| Compound | Functional | Remark | Result |
|---|---|---|---|
| CaTl gate on a-HfO<sub>2</sub> | DFT-r2SCAN | a learned potential made the glass | Φ<sub>m</sub>,vac (separated metal slab) 2.816 eV; unrelaxed W<sub>ad</sub> 2.308 J m-2 |
| crystalline Zr<sub>3</sub>VN<sub>4</sub> gate on a-HfO<sub>2</sub>, interfacial oxygen 2 nm⁻² | DFT-r2SCAN | a learned potential made the glass | Φ<sub>m</sub>,vac (separated metal slab) 4.438 eV; unrelaxed W<sub>ad</sub> 3.728 J m-2 |
| Nb<sub>3</sub>Zr gate on a-ZrO<sub>2</sub> | DFT-r2SCAN | a learned potential made the glass | Φ<sub>m</sub>,vac (separated metal slab) 3.655 eV; unrelaxed W<sub>ad</sub> 3.562 J m-2 |
| crystalline Ti<sub>3</sub>Au gate on a-HfO<sub>2</sub>, interfacial oxygen 4.5 nm⁻² | DFT-r2SCAN | a learned potential made the glass | Φ<sub>m</sub>,vac (separated metal slab) 4.116 eV; unrelaxed W<sub>ad</sub> 3.894 J m-2 |
| crystalline MoTiC2 on amorphous Al2O3 | DFT-r2SCAN | a learned potential made the glass | Φ<sub>m</sub>,vac (separated metal slab) 3.911 eV; unrelaxed W<sub>ad</sub> 0.943 J m-2 |
| crystalline Ta<sub>3</sub>HfC<sub>4</sub> gate on a-HfO<sub>2</sub>, interfacial oxygen 2 nm⁻² | DFT-r2SCAN | a learned potential made the glass | Φ<sub>m</sub>,vac (separated metal slab) 5.507 eV; unrelaxed W<sub>ad</sub> 3.779 J m-2 |
| crystalline MoNb gate on a-HfO<sub>2</sub> | DFT-r2SCAN | a learned potential made the glass | Φ<sub>m</sub>,vac (separated metal slab) 4.452 eV; unrelaxed W<sub>ad</sub> 2.690 J m-2 |
| AlCo gate on a-HfO<sub>2</sub> | DFT-r2SCAN | a learned potential made the glass | Φ<sub>m</sub>,vac (separated metal slab) 4.179 eV; unrelaxed W<sub>ad</sub> 2.383 J m-2 |
| crystalline Ta<sub>3</sub>Pt gate on a-HfSiO<sub>4</sub>, interfacial oxygen 2 nm⁻² | DFT-r2SCAN | a learned potential made the glass | Φ<sub>m</sub>,vac (separated metal slab) 4.698 eV; unrelaxed W<sub>ad</sub> 2.598 J m-2 |
| W<sub>3</sub>Be gate on a-ZrO<sub>2</sub> | DFT-r2SCAN | a learned potential made the glass | Φ<sub>m</sub>,vac (separated metal slab) 4.348 eV; unrelaxed W<sub>ad</sub> 3.179 J m-2 |
| crystalline Zr gate on a-ZrO<sub>2</sub>, interfacial oxygen 4.5 nm⁻² | DFT-r2SCAN | a learned potential made the glass | Φ<sub>m</sub>,vac (separated metal slab) 3.610 eV; unrelaxed W<sub>ad</sub> 3.769 J m-2 |
| Re<sub>3</sub>Zr gate on a-HfO<sub>2</sub> | DFT-r2SCAN | a learned potential made the glass | Φ<sub>m</sub>,vac (separated metal slab) 3.550 eV; unrelaxed W<sub>ad</sub> 3.180 J m-2 |
| Y gate on a-HfSiO<sub>4</sub> | DFT-r2SCAN | a learned potential made the glass | Φ<sub>m</sub>,vac (separated metal slab) 2.891 eV |
| crystalline WYN2 on amorphous ZrO2 with 4.5 O/nm² between them | DFT-r2SCAN | a learned potential made the glass | Φ<sub>m</sub>,vac (separated metal slab) 4.201 eV |
| crystalline HfNbN<sub>2</sub> gate on a-HfSiO<sub>4</sub>, interfacial oxygen 4.5 nm⁻² | DFT-r2SCAN | a learned potential made the glass | Φ<sub>m</sub>,vac (separated metal slab) 4.888 eV |
| Ni3Mo on amorphous ZrO2 | DFT-r2SCAN | a learned potential made the glass | Φ<sub>m</sub>,vac (separated metal slab) 4.458 eV; unrelaxed W<sub>ad</sub> 2.071 J m-2 |